Calculated properties

Calculations on wurtzite GaN in which Be replaces 12.5% of the cations and 4.17% of the N sites are left vacant for charge compensation (cell and ions relaxed to zero stress, single Ga₄₂Be₆N₄₆ SQS cell) with r2SCAN+rVV10 yield an average QTAIM atomic charge of Ga of 1.65 e, an average QTAIM atomic charge of Be of 1.72 e and an average QTAIM atomic charge of N of -1.73 e.
Calculations on antipolar orthorhombic (Pbca) Hf0.5Zr0.5O2 with Ga on 3.12% of the cation sites and F on 1.56% of the anion sites (stress-free, one quasi-random Zr16Hf15GaO63F cell) with r2SCAN+rVV10 yield an average QTAIM atomic charge of Ga of 2.02 e, an average QTAIM atomic charge of Hf of 2.73 e, an average QTAIM atomic charge of Zr of 2.69 e, an average QTAIM atomic charge of O of -1.35 e and an average QTAIM atomic charge of F of -0.81 e.
Calculations on zincblende GaN with 16.7% B cation substitution (cell and ions relaxed to zero stress, single Ga₄₀B₈N₄₈ SQS cell) with r2SCAN+rVV10 yield an average QTAIM atomic charge of Ga of 1.65 e, an average QTAIM atomic charge of B of 2.19 e and an average QTAIM atomic charge of N of -1.74 e.
With r2SCAN+rVV10, we obtain for B-doped wurtzite GaN with B on 4.17% of cation sites ((0001) film, -2% biaxial strain, one Ga₄₆B₂N₄₈ SQS) an average QTAIM atomic charge of Ga of 1.67 e, an average QTAIM atomic charge of B of 2.23 e and an average QTAIM atomic charge of N of -1.69 e.